First-principles data

Compound	Case	Functional	Remark	Thermodynamic threshold energy at 0 K [eV]
gas-phase dissociative ionization e⁻ + NiCl2(thf) → NiCl2 + THF⁺ + 2 e⁻	thf: tetrahydrofuran	r²SCAN-D4//ωB97X-D3(BJ)	not checked against measurements	9.90
gas-phase dissociative electron attachment e⁻ + CuF(dmap) → CuF⁻ + dmap	dmap: 1-dimethylamino-2-propoxo	r²SCAN-D4//ωB97X-D3(BJ)	not checked against measurements	2.07
gas-phase dissociative electron attachment e⁻ + AlCp → Al + Cp⁻	-	CCSD(T)//ωB97X-D3(BJ)	not checked against measurements	2.20
process CF3Cl(g) + e⁻ → CF3(g) + Cl⁺(g) + 2e⁻	-	ωB97M-V//ωB97X-D3(BJ)	-	16.76
process e⁻ + CH3CF2CH3 → CH3CF2 + CH3⁻ (dissociative attachment, gas phase)	parent molecule: 2,2-difluoropropane	ωB97M-V//ωB97X-D3(BJ)	not checked against measurements	4.05
electron-induced heterolytic dissociation Ge(GeH3)Cl3 → GeCl3⁻ + GeH3⁺ in the gas phase	-	PBE0-D3(BJ)//ωB97X-D3(BJ)	not checked against measurements	7.10
gas-phase dissociative electron attachment e⁻ + GeMe(OMe)3 → Ge(OMe)3⁻ + CH3	-	PBE0-D3(BJ)//ωB97X-D3(BJ)	not checked against measurements	0.89
electron-impact fragmentation of SnFCl3 gas into the cation SnCl3⁺ and the atomic anion F⁻	-	ωB97M-V//ωB97X-D3(BJ)	not checked against measurements	9.93
the gas-phase dissociative electron attachment e⁻ + GaF2(OH) → GaF2 + OH⁻	-	B2GP-PLYP-D3(BJ)//ωB97X-D3(BJ)	not checked against measurements	2.51
gas-phase dissociative electron attachment e⁻ + SnMe(OH)2 → SnMe(OH) + OH⁻	-	PBE0-D3(BJ)//ωB97X-D3(BJ)	not checked against measurements	0.83
gas-phase dissociative electron attachment e⁻ + Mo(iPr)F5 → MoF5 + iPr⁻	-	ωB97M-V//ωB97X-D3(BJ)	not checked against measurements	1.27
the gas-phase dissociative ionization e⁻ + AlMe(iBu) → Al(iBu)⁺ + CH3 + 2 e⁻	-	B2GP-PLYP-D3(BJ)//ωB97X-D3(BJ)	not checked against measurements	9.04
electron-impact cracking of Ir(O)H2 gas to IrH2⁺ + O + 2e⁻	-	PBE0-D3(BJ)//ωB97X-D3(BJ)	not checked against measurements	13.24
gas-phase negative ion formation via e⁻ + TaCl2Br3 → TaCl2Br2 + Br⁻	-	PBE0-D3(BJ)//ωB97X-D3(BJ)	not checked against measurements	-0.34
electron-induced heterolysis InH2(OH) → InH2⁺ + OH⁻ in the gas phase	-	CCSD(T)//ωB97X-D3(BJ)	not checked against measurements	8.89
process e⁻ + TiF2(OH)2 → TiF2(OH) + OH⁻ (dissociative attachment, gas phase)	-	CCSD(T)//ωB97X-D3(BJ)	not checked against measurements	2.83